Simulation summary

Q: What does r²SCAN give for FeSiO3 [P21/c]?
A: The net magnetic moment μ is 0.00 μB per atom.

Q: What does r²SCAN give for LaFeSi [P4/nmm]?
A: The net magnetic moment μ is 0.00 μB per atom.

Task: estimate the r²SCAN result for La₇Ni₁₇ [C2].
Answer: net magnetic moment μ 0.00 μB per atom

Task: estimate the HSE06 result for Ni₉O₁₀Zn [P-1].
Answer: net magnetic moment μ 0.10 μB per atom

Task: estimate the HSE06+D3 result for FGa₁₁HN₁₁ [Pmn2₁].
Answer: net magnetic moment μ 0.00 μB per atom

Q: What does r2SCAN+rVV10 give for Bi₁₁Cl₆Se₄Te₁₀ [R-3m]?
A: The net magnetic moment μ is 0.00 μB per atom.

Q: What does PBEsol give for AlMo₆S₈ [P1]?
A: The net magnetic moment μ is 0.00 μB per atom.

Task: estimate the r²SCAN result for Au₇Cu₁₁Si₂ [Cm].
Answer: net magnetic moment μ 0.00 μB per atom

Q: What does r2SCAN+rVV10 give for Ba₄CsSi₅ [Pmmn] (remark: the magnetic order is undecided)?
A: The net magnetic moment μ is 0.03 μB per atom.

Q: What does r2SCAN+rVV10 give for F₅KSb [P1]?
A: The net magnetic moment μ is 0.00 μB per atom.

Task: estimate the r²SCAN result for Hf2ZrC2N [Immm].
Answer: net magnetic moment μ 0.00 μB per atom

Q: What does r²SCAN give for LaAg5 [P6/mmm]?
A: The net magnetic moment μ is 0.00 μB per atom.

Q: What does r²SCAN give for Al₇C₇NaSc₂ [P-6m2]?
A: The net magnetic moment μ is 0.00 μB per atom.

Task: estimate the r²SCAN result for Be₃N₄W [P6₃mc].
Answer: net magnetic moment μ 0.00 μB per atom

Task: estimate the r2SCAN+rVV10 result for Cl₆Cs₂TlU [P2₁/c] (remark: the magnetic order is undecided).
Answer: net magnetic moment μ 0.30 μB per atom

Q: What does r²SCAN give for Sb₆Sn₅ [R-3m]?
A: The net magnetic moment μ is 0.00 μB per atom.

Task: estimate the PBEsol result for CsCl-type RbBr [Pm-3m].
Answer: net magnetic moment μ 0.00 μB per atom

Task: estimate the r²SCAN result for ordered Ga₀.₂₅Al₀.₇₅Sb [I-42m].
Answer: net magnetic moment μ 0.00 μB per atom

Q: What does r²SCAN give for O₈Ta₂W [Cmmm]?
A: The net magnetic moment μ is 0.00 μB per atom.

Task: estimate the r²SCAN result for CHf₂Sn₂ [P-3m1] (remark: the magnetic order is undecided).
Answer: net magnetic moment μ 0.07 μB per atom

Q: What does r2SCAN+D4 give for GeHg₂I₆ [P-3m1]?
A: The net magnetic moment μ is 0.00 μB per atom.

Task: estimate the r2SCAN+rVV10 result for Br₁₀C₂Ca₃Pr₄ [P-1] (remark: 4f moments left out).
Answer: net magnetic moment μ 0.00 μB per atom

Q: What does r²SCAN give for C₁₅CsNb₃₀O₆ [Cm]?
A: The net magnetic moment μ is 0.00 μB per atom.

Task: estimate the r2SCAN+rVV10 result for O₁₁S₂Sb₂ [R32].
Answer: net magnetic moment μ 0.00 μB per atom

Q: What does r2SCAN+U give for CeCs₂F₆Na elpasolite (remark: the magnetic order is undecided)?
A: The net magnetic moment μ is 0.10 μB per atom.

Task: estimate the r²SCAN result for Mg₃O₄Ru [I-43m].
Answer: net magnetic moment μ 0.00 μB per atom

Q: What does r²SCAN give for FO₄Pa₂ [R-3m]?
A: The net magnetic moment μ is 0.00 μB per atom.

Task: estimate the r²SCAN result for Mg₁₁O₂₁V₁₀ [P-3m1].
Answer: net magnetic moment μ 0.00 μB per atom

Task: estimate the r2SCAN+rVV10 result for CdInGaS4 [I-4].
Answer: net magnetic moment μ 0.00 μB per atom

Q: What does r²SCAN give for Ba4Sr2Ti2V3O16 [I4/mmm] (remark: the magnetic order is undecided)?
A: The net magnetic moment μ is 0.11 μB per atom.

Q: What does HSE06 give for GeNi₄O₆ [Pmma]?
A: The net magnetic moment μ is 0.00 μB per atom.

Task: estimate the r²SCAN result for AlFe₂RuSc₂ [Cmcm].
Answer: net magnetic moment μ 0.00 μB per atom